Formula; Space group; System; Method; Remark; Result
the reactant complex of the gas-phase ligand exchange WF6 + AlCl3 → WClF5 + AlCl2F; -; singlet; PW6B95-D3(BJ)//ωB97X-D3(BJ); not checked against measurements; enthalpy at 298 K with respect to the infinitely separated reactants -38.0 kJ mol⁻¹
SiC (silicon carbide); P63mc; Ga_Si at the Si core of the basal-plane 90° Shockley partial dislocation, 4H polytype, Burgers vector 1/3⟨1-100⟩, line along ⟨11-20⟩, glide plane (0001), core structure: glide set, with the double-period reconstruction, one defect per 12.3 Å of line; DFT-r2SCAN; not checked against measurements; "ε(+1/-1) − E_VBM,bulk at the core 0.97 eV; ε(0/-1) − E_VBM in the bulk 0.13 eV"